Computed values

We ran r2SCAN on Ta solute at the CSL-matched Mo(110)‖Ti(0001) interface (solute on the most compressed Mo site, 1 solute per 1.05 nm², 15:14 surface-cell match, 0.4° rotation, Ti strained 1.4% and -0.6%) (remark: not checked against measurements; an idealized interface, with no sites tried inside the Ti; the partner has distorted) and found that its energy of the segregated solute minus that of the solute on a substitutional site in bulk Mo is 0.12 eV.
We ran r2SCAN on Ag at the Mo(110)/TiN(001) coincidence interface (one impurity atom per 0.84 nm², near-coincidence match of 12:10 surface cells, in-plane rotation 26.2°, misfit accommodated by straining TiN -1.9% and -4.1%) (remark: not checked against measurements; an idealized interface, with no sites tried inside the TiN) and found that its minimum segregation energy over all sites, relative to a substitutional site in bulk Mo (negative if bound) is -1.10 eV.
When sigma-9 (221)[11̄0] symmetric tilt grain boundary in bcc Mo containing Hf (solute on the Mo site 1.1 Å away from the interface plane, boundary area of 0.89 nm² per solute atom) is calculated with r2SCAN (remark: this method missed its lab check), the energy of the segregated solute minus that of the solute on a substitutional site in bulk Mo is -0.41 eV.
We ran PBEsol on interfacial Zr in the Mo(110)/Ta-TaN(0001) coincidence interface (Ta-terminated TaN, WC structure type) (one impurity atom per 1.05 nm², near-coincidence match of 15:14 surface cells, in-plane rotation 0.4°, misfit accommodated by straining TaN 1.4% and -0.7%) (remark: not checked against measurements; an idealized interface, with no sites tried inside the TaN) and found that its minimum segregation energy over all sites, relative to a substitutional site in bulk Mo (negative if bound) is 0.08 eV.
When Bi solute at the CSL-matched Mo(110)‖Ru(0001) interface (areal solute density 1/1.05 nm⁻², commensurate 15:16 surface cells, θ = 24.7°, ε(Ru) = 3%, 0.9%) is calculated with RPBE (remark: not checked against measurements; an idealized interface, with no sites tried inside the Ru), the minimum segregation energy over all sites, relative to a substitutional site in bulk Mo (negative if bound) is -0.80 eV.